Calculated properties

Ti-Pd compound Ti₃Pd₂ (space group P4/mmm) by DFT-r2SCAN -> formation energy per atom -0.4 eV per atom
Gd-Co-Ga compound GdCoGa₅ (space group P4/mmm) by DFT-r2SCAN -> mass per unit volume 7.83 g/cm3, formation energy with respect to competing phases 0 meV/atom, E_coh 3.71 eV per atom, DOS at EF 0.27 per eV per atom
Sr₂Ge (strontium germanide) (space group Fm3̄m) by DFT-r2SCAN -> magnetization M 0.0 μB/atom
In2O(PO4) (space group C2/m) by DFT-r2SCAN -> formation energy per atom -2.0 eV per atom
Sc₄TiN₅ (scandium titanium nitride) (space group I4/mmm) by DFT-r2SCAN -> mass per unit volume 4.52 g/cm3, formation energy with respect to competing phases 15 meV/atom, E_coh 6.60 eV per atom, DOS at EF 0.15 per eV per atom
BaAgP (barium silver phosphide) (space group P6₃/mmc) by the RPA on formation and cohesion (on r2SCAN's orbitals) -> E_f (RPA) -0.85 eV per atom, RPA atomization energy per atom 3.48 eV per atom
POClF2 (space group Pnma) by HSE06+D3 -> formation energy per atom -2.1 eV per atom
MgSiAsP (space group Cc), (010) surface by DFT-r2SCAN -> ionisation energy 5.6 eV
Li5SbO5 (space group C2/m) by DFT-r2SCAN -> formation energy per atom -2.0 eV per atom
Sc-Zr-Co-In compound Sc₂Zr₂Co₂In₅ (space group P2/m) by DFT-r2SCAN -> mass per unit volume 7.16 g/cm3, formation energy with respect to competing phases 0 meV/atom, E_coh 4.14 eV per atom, DOS at EF 0.53 per eV per atom
MnSc₂Se₂S₂ (space group Cm) by DFT-HSE06 -> calculated smallest direct gap 1.77 eV
phenacite-type Ge₃N₄ by DFT-r2SCAN -> formation energy per atom -0.2 eV per atom; vs experiment: Ge3N4 (phase not stated): formation enthalpy -65.27 kJ/mol (298 K)
Pt₅AlSb (platinum aluminum antimonide) (space group P4/mmm) by DFT-r2SCAN -> magnetization M 0.0 μB/atom
Ti7Ni3 (space group P63mc), (10-12) surface, no spin by DFT-r2SCAN -> surface energy 2.0 J m⁻²
K₆MgH₈ (potassium magnesium hydride) (space group Fm3̄m) by DFT-r2SCAN -> shear elastic modulus 13 GPa, Young modulus 30 GPa
Fe7Ni5 (space group P4/mmm) by DFT-r2SCAN -> calculated energy band gap 0.0 eV